A (001) surface slab of ScZrBi (thickness: approx. 8 Å, indexing: ordered cell, substitution: Li for outermost Sc) was studied in DFT-HSE06, where its calculated band gap equals 0.00 eV.
Within PET-OMAD-S (machine-learned potential), Sn6SiGe3 (Imm2) is found to have a shear modulus (Hill average) of 22.04 GPa, a Young's modulus (Hill average) of 57.38 GPa, a highest zone-centre vibration of the computed cell of 343.6 cm⁻¹, an energy of mixing from Sn3Si2 and Sn3Ge2 in the Imm2 structure of -3.655 meV/atom, a Poisson's ratio (Hill average) of 0.302 and a Vickers hardness (empirical estimate) of 3.328 GPa.
Ca4MoW2SeO16 (P2) was studied in DFT-r2SCAN (remark: doubtful), where its mean electron mass equals 4.74 electron masses.
A (001)-oriented surface of PdCu2 (I4/mmm) (4.5 Å thick) was studied in TM (remark: doubtful), where its work function equals 4.55 eV.
A neutral As-on-Sb antisite (site 1 of 4) in In8P3AsSb4 (Pm) (32-atom cell, from the pure elements) was studied in DFT (LDA) (remark: doubtful: it includes the strain energy of another functional's geometry), where its defect formation energy equals -0.11 eV.
The point defect V(Ga)^{0} (site 1 of 2) in Ga4Al3As7 (C2) (28 atoms per supercell, pure elements as reference) was studied in MACE-MPA-0+D3(BJ) (machine-learned potential), where its defect formation energy equals 2.89 eV.
ZrTiTaGe2 (Cmmm) was studied in DFT-PBEsol, where its volume equals 16.9 Å³ per atom.
A (10-10)-oriented surface of Fe2Si (diiron silicide) (P-62m) (16.7 Å thick) was studied in DFT-HSE06, where its net moment equals 1.59 μB per atom.